Calculated properties

Crystal & System & Functional & Remark & Reaction threshold energy from thermochemistry at 0 K [eV] \\
\hline
gas-phase DEA channel PH$_2$(NiPr$_2$) + e⁻ → PH$_2$ + NiPr$_2$⁻ & - & ωB97M-V//ωB97X-D3(BJ) & not checked against measurements & 2.03 \\
the gas-phase dissociative electron attachment e⁻ + Mn(OH)(acac) → Mn(OH) + acac⁻ & acac: acetylacetonato & PBE0-D3(BJ)//ωB97X-D3(BJ) & not checked against measurements & 1.66 \\
gas-phase electron-impact dissociative ionization e + MoCl$_5$(NiPr$_2$) → MoCl$_4$(NiPr$_2$)⁺ + Cl + 2e & - & PBE0-D3(BJ)//ωB97X-D3(BJ) & not checked against measurements & 9.06 \\
gas-phase dissociative electron attachment e⁻ + YCp2(SH) → YCp(SH) + Cp⁻ & - & B2GP-PLYP-D3(BJ)//ωB97X-D3(BJ) & not checked against measurements & 2.97 \\
gas-phase dissociative ionization e⁻ + W(CO)5(NMe3) → W(CO)4(NMe3) + CO⁺ + 2 e⁻ & - & r2SCAN-D4//ωB97X-D3(BJ) & not checked against measurements & 15.71 \\
gas-phase dissociative ionization e⁻ + CrO2(OEt)2 → CrO2(OEt) + OEt⁺ (rearranged) + 2 e⁻ & - & B2GP-PLYP-D3(BJ)//ωB97X-D3(BJ) & not checked against measurements; the double hybrid and the other functionals disagree; spin-contaminated & 12.11 \\
gas-phase dissociative electron attachment e⁻ + SbH2(NEt2) → SbH(NEt2)⁻ + H & - & ωB97M-V//ωB97X-D3(BJ) & not checked against measurements & 1.49 \\
gas-phase ion-pair formation e⁻ + Se(OH)(OtBu) → Se(OtBu)⁺ + OH⁻ + e⁻ & - & CCSD(T)//ωB97X-D3(BJ) & not checked against measurements & 9.36 \\
gas-phase ion-pair formation e⁻ + Ti(NMe2)3(SMe) → Ti(NMe2)2(SMe)⁻ + NMe2⁺ (rearranged) + e⁻ & - & B2GP-PLYP-D3(BJ)//ωB97X-D3(BJ) & not checked against measurements & 9.02 \\
gas-phase ion-pair formation e⁻ + GaH2(NMe2) → GaH2⁻ + NMe2⁺ (rearranged) + e⁻ & - & r2SCAN-D4//ωB97X-D3(BJ) & not checked against measurements & 8.11 \\
gas-phase ion-pair formation e⁻ + Cr(CO)4(NMe3) → Cr(CO)4⁻ + NMe3⁺ + e⁻ & - & B2GP-PLYP-D3(BJ)//ωB97X-D3(BJ) & not checked against measurements; spin-contaminated & 7.82 \\
gas-phase dissociative ionization e⁻ + IrCp(vtms) → IrCp⁺ + SiMe3(vinyl) + 2 e⁻ & vtms: vinyltrimethylsilane & B2GP-PLYP-D3(BJ)//ωB97X-D3(BJ) & not checked against measurements & 10.10 \\
gas-phase dissociative electron attachment e⁻ + Ti(tBu)(OMe)3 → Ti(tBu)(OMe)2⁻ (rearranged) + OCH3 & - & r2SCAN-D4//ωB97X-D3(BJ) & not checked against measurements; a ground state's spin is unsure & 4.27 \\
the gas-phase ion-pair formation e⁻ + NbF5(NMe3) → NbF4(NMe3)⁺ + F⁻ + e⁻ & - & B2GP-PLYP-D3(BJ)//ωB97X-D3(BJ) & not checked against measurements & 8.83 \\
dissociative electron attachment to gas-phase VCl$_3$(NiPr$_2$) yielding Cl⁻ and VCl$_2$(NiPr$_2$) & - & ωB97M-V//ωB97X-D3(BJ) & not checked against measurements & -0.49 \\
gas-phase dissociative electron attachment e⁻ + TiH(vinyl)3 → TiH(vinyl)2⁻ (rearranged) + C2H3 & - & CCSD(T)//ωB97X-D3(BJ) & not checked against measurements; a large triples correction & 2.48 \\
gas-phase dissociative ionization e⁻ + Zr(NH2)(NMe2) → Zr(NH2) + NMe2⁺ (rearranged) + 2 e⁻ & - & B2GP-PLYP-D3(BJ)//ωB97X-D3(BJ) & not checked against measurements; a ground state's spin is unsure; spin-contaminated & 9.59 \\
gas-phase dissociative electron attachment e⁻ + BMe2(hfac) → BMe(hfac)⁻ + CH3 & hfac: hexafluoroacetylacetonato & ωB97M-V//ωB97X-D3(BJ) & not checked against measurements & -0.10 \\
dissociative electron attachment to gas-phase GeF$_4$(PH$_3$) yielding F⁻ and GeF$_3$(PH$_3$) & - & CCSD(T)//ωB97X-D3(BJ) & not checked against measurements & 1.89 \\
the gas-phase ion-pair formation e⁻ + SiBr(NMe2) → SiBr⁻ + NMe2⁺ (rearranged) + e⁻ & - & r2SCAN-D4//ωB97X-D3(BJ) & not checked against measurements & 8.27 \\
the gas-phase ion-pair formation e⁻ + TaCl3(OMe) → TaCl2(OMe)⁺ + Cl⁻ + e⁻ & - & CCSD(T)//ωB97X-D3(BJ) & not checked against measurements & 7.56 \\
gas-phase dissociative electron attachment e⁻ + YEt2(OH) → YEt2⁻ (rearranged) + OH & - & B2GP-PLYP-D3(BJ)//ωB97X-D3(BJ) & not checked against measurements & 4.73 \\
gas-phase dissociative electron attachment e⁻ + Hf(OMe)4(py) → Hf(OMe)4⁻ + pyridine & py: pyridine & B2GP-PLYP-D3(BJ)//ωB97X-D3(BJ) & not checked against measurements & 1.54 \\
the gas-phase dissociative ionization e⁻ + VEt4 → VEt3⁺ (rearranged) + C2H5 + 2 e⁻ & - & r2SCAN-D4//ωB97X-D3(BJ) & not checked against measurements & 8.02 \\
gas-phase dissociative electron attachment e⁻ + MoO2(NH2)(iPr-amd) → MoO2(iPr-amd) + NH2⁻ & iPr-amd: N,N'-diisopropylacetamidinato & PBE0-D3(BJ)//ωB97X-D3(BJ) & not checked against measurements & 2.16 \\
gas-phase dissociative electron attachment e⁻ + MnCp(CO)2(PF3) → MnCp(CO)(PF3)⁻ + CO & - & r2SCAN-D4//ωB97X-D3(BJ) & not checked against measurements; the double hybrid and the other functionals disagree & 0.76 \\
gas-phase dissociative ionization e⁻ + Se(NH2)(NHtBu) → Se(NH2)⁺ + NHtBu + 2 e⁻ & - & ωB97M-V//ωB97X-D3(BJ) & not checked against measurements; spin-contaminated & 10.69 \\
gas-phase ion-pair dissociation e⁻ + MoCl$_5$(NH$_2$) → MoCl$_4$(NH$_2$)⁺ + Cl⁻ + e⁻ & - & CCSD(T)//ωB97X-D3(BJ) & not checked against measurements; some of this molecule's thresholds have a large triples correction & 6.60 \\
the gas-phase dissociative ionization e⁻ + LaCl2(NEt2) → LaCl2⁺ + NEt2 + 2 e⁻ & - & PBE0-D3(BJ)//ωB97X-D3(BJ) & not checked against measurements & 9.54 \\
the gas-phase dissociative ionization e⁻ + Ru(NMe2)3 → Ru(NMe2)2 + NMe2⁺ (rearranged) + 2 e⁻ & - & r2SCAN-D4//ωB97X-D3(BJ) & not checked against measurements & 8.95 \\
gas-phase dissociative ionization of Mo(CO)5(thf) forming the Mo(CO)5⁺ ion and neutral tetrahydrofuran plus 2 e⁻ & thf: tetrahydrofuran & B2GP-PLYP-D3(BJ)//ωB97X-D3(BJ) & not checked against measurements & 9.66 \\
gas-phase dissociative ionization e⁻ + VCpF → VF + Cp⁺ + 2 e⁻ & - & B2GP-PLYP-D3(BJ)//ωB97X-D3(BJ) & not checked against measurements & 12.84 \\